First-principles data

Formula; Symmetry; System; Method; Separation between the gallium atom and each of its 4 nearest nitrogen atoms [Å]; Ga–N stretching force constant for the 4 nearest N neighbors [eV/Å²]
BN; F-43m; Ga on B's site, neutral; HSE06; 1.78; 23.1